PET-MAD-S 1.6 (machine-learned potential) predicts that rhombohedral As₄In₇PSb₂ in R3m has a shear modulus (Hill average) of 23.67 GPa, a Young's modulus (Hill average) of 61.72 GPa, an elastic constant C11 of 88.65 GPa, an elastic constant C12 of 36.47 GPa, an elastic constant C13 of 30.90 GPa and an elastic constant C33 of 97.55 GPa. EAM (force field) predicts that rhombohedral CoCu₄Al₂ intermetallic in R3̄m (remark: doubtful: it relaxed to a cell whose proportions differ from the given one's by over 8%) has a shear modulus (Hill average) of 26.69 GPa, a Young's modulus (Hill average) of 72.79 GPa, an elastic constant C11 of 126.1 GPa, an elastic constant C12 of 65.92 GPa, an elastic constant C13 of 60.81 GPa and an elastic constant C33 of 182.5 GPa. PBEsol+SOC gives triclinic CuS₂C₂O₆H₆ in P1̄ a largest spin moment on one atom of 0.658 μB and a largest orbital moment on one atom, in size of 0.082 μB. PBEsol gives rhombohedral scandium yttrium gallium nitride (Sc₂Y₂GaN₅) in R3̄m (remark: doubtful: the gap is so narrow that the bands may be inverted) a hole mass (harmonic mean over directions) of 0.539 m_e. PBEsol gives FePdB2 in Imma (spins alternating (010) planes) a density of 8.567 g/cm³ and a mean distance to the nearest neighbour of 1.989 Å. r2SCAN predicts that rhombohedral Hg₃PbS₃Te in R3m (at the lattice parameters of PbCd₃S₃Te) has a mean distance to the nearest neighbour of 2.649 Å and a mean distance from the Hg site to its first shell of neighbours of 2.563 Å. EAM (force field) gives rhombohedral Zr₂Co₃Ni intermetallic in R3̄m ((101̄0) biaxial strain, ε = +0.75%) a volume of 14 Å³/atom. PET-OMAD-S (machine-learned potential) predicts that hexagonal lutetium niobium nitride (LuNbN₂) in P6₃/mmc has a bulk modulus of 225 GPa. r2SCAN gives monoclinic lead cadmium tin selenide (Pb₆CdSnSe₈) in P2/m (uniaxially strained by -1% along [100]) an energy relative to the unstrained cell of 0.524 meV/atom and a uniaxial stress, positive in tension of -0.556 GPa. PBEsol predicts that Co4LiIn3 in P4/mmm has a transverse speed of sound in a polycrystal of 2.134 km/s and an elastic Debye temperature of 298.7 K. AM05+SOC gives hexagonal CrPtAl intermetallic in P6₃/mmc (remark: not the ground state) a net magnetic moment of 1.1 μB/atom. r2SCAN predicts that LaSrO2Br in I4mm has a mean electron effective mass of 0.49 m_e.